* Rb2HgO2(001)/hexagonal CdS(10-10) stack: r2SCAN+rVV10 work of separation (WoS) 0.46 J/m², minimum atom–atom distance between film and substrate 2.21 Å, dipole-induced potential shift at the interface -2.96 eV
* YScO3(001)/hexagonal Si3N4(10-10) stack: r2SCAN+rVV10 work of separation (WoS) 2.19 J/m², minimum atom–atom distance between film and substrate 1.68 Å, dipole-induced potential shift at the interface -2.70 eV
* Cd(0001)/1L-PdSe2 junction: r2SCAN+rVV10 unrelaxed W_sep 0.509 J/m², interfacial spacing 2.929 Å, contact work function 3.891 eV, vacuum-level shift ΔE_vac upon sheet adsorption 0.493 eV
* Ir(001)/orthorhombic perovskite-type LaScO3(100): r2SCAN+rVV10 (remark: this method failed a lab check: a work of adhesion's change between two substrates) interfacial cleavage energy 2.14 J/m², work of adhesion W_ad (at most 2γ_metal) 2.14 J/m², Young contact angle θ_Y 113 deg
* P-3m1 SrMg2Sb2(0001) on Pnma Nd2S3(101): r2SCAN+rVV10 work of separation (WoS) 0.71 J/m², minimum atom–atom distance between film and substrate 2.55 Å, dipole-induced potential shift at the interface 0.41 eV
* film of NiS(10-11) on BaS3(001): r2SCAN+rVV10 with HSE06 band edges (remark: this method failed a lab check: a barrier's change between two metals on one substrate) Φ_Bn 1.37 eV, Φ_Bp 1.08 eV
* substitutional Sn impurity (Ga or In site) at the In0.25Ga0.75N/GaN(0001) interface, 2D concentration of 2.85×10¹⁴ atoms per cm²: r²SCAN relative energy (Ga site in bulk-like In0.25Ga0.75N vs. main interface site) 0.07 eV, relative energy (In site in bulk-like In0.25Ga0.75N vs. main interface site) 0.02 eV
* IrO2(110)/Ba5Sb4(100) stack: r2SCAN+rVV10 (remark: this method failed a lab check: work of separation) work of separation (WoS) 2.52 J/m²
* a-Si0.6Be0.4O1.6 on a GaN substrate: dielectric-dependent PBE0 (remark: a learned potential made the glass) calculated insulator bandgap E_g 9.268 eV
* Pnnm Pd2B(010) on P63/mmc Ti2AlN(0001): r2SCAN+rVV10 work of separation (WoS) 4.19 J/m², minimum atom–atom distance between film and substrate 2.36 Å, work function difference (Pd2B minus Ti2AlN) -0.21 eV
* CdTe(001) contacted by Ti3AlC2: r2SCAN with HSE06 band edges (remark: this method failed its lab check) Φ_Bn 0.23 eV, Φ_Bp 1.01 eV
* Fd-3m Ge(111) on P63mc InN(10-10): r2SCAN+rVV10 work of separation (WoS) 2.06 J/m², minimum atom–atom distance between film and substrate 1.95 Å, dipole-induced potential shift at the interface 0.86 eV
* Zr(0001)/fluorite-type BaF2(110): r2SCAN+rVV10 with HSE06 band edges Φ_Bn 2.24 eV
* a-La0.9Al0.1O1.5 on a GaN substrate: r2SCAN with hybrid band edges (remark: a learned potential made the glass) band offset VBM(GaN) − VBM(La0.9Al0.1O1.5) 0.322 eV
* BP(110)/BaSiN2(010) stack: r2SCAN+rVV10 work of separation (WoS) 0.70 J/m², minimum atom–atom distance between film and substrate 3.43 Å, dipole-induced potential shift at the interface 2.99 eV
* Cu3Sn(021)/monoclinic MoTe2(001) stack: r2SCAN+rVV10 work of separation (WoS) 0.71 J/m², minimum atom–atom distance between film and substrate 2.58 Å, work function difference (Cu3Sn minus MoTe2) -0.26 eV
* a-Ho0.7Mg0.3O1.35 on a Si3Ge substrate: r2SCAN with hybrid band edges (remark: a learned potential made the glass; this method failed its lab check; 4f levels left out) band offset CBM(Ho0.7Mg0.3O1.35) − CBM(Si3Ge) 1.825 eV, band offset VBM(Si3Ge) − VBM(Ho0.7Mg0.3O1.35) 2.802 eV
* ZnP2(001)/TiS2(0001) interface: r2SCAN+rVV10 with HSE06 band edges band offset VBM(ZnP2) − VBM(TiS2) -0.30 eV, band offset CBM(ZnP2) − CBM(TiS2) 1.22 eV
* amorphous Zr0.8Lu0.2O1.9 on GaN: r²SCAN (remark: a learned potential made the glass) dielectric film density 6.035 g/cm^3, relative permittivity of the insulating film at optical frequencies 4.330
* Pd2B(010)/rhombohedral BaTiO3(11-20) stack: r2SCAN+rVV10 (remark: this method failed a lab check: work of separation) work of separation (WoS) 1.31 J/m²
* Si(111) contacted by HfH2: r²SCAN γ_int 0.88 J/m²
* Fm-3m LaSb(100) on P-4m2 HgCdTe2(001) [zincblende (100)]: r2SCAN+rVV10 with HSE06 band edges (remark: this method failed a lab check: a barrier's change between two metals on one substrate) Φ_Bn 0.01 eV, Φ_Bp 0.42 eV
* hexagonal YSi2(10-10)/RuS2(100) stack: r2SCAN+rVV10 (remark: this method failed a lab check: work of separation) work of separation (WoS) 2.34 J/m²
* a-Ta0.8Dy0.2O2.3 on a 4H-SiC substrate: dielectric-dependent PBE0 (remark: a learned potential made the glass; 4f levels left out) calculated insulator bandgap E_g 5.625 eV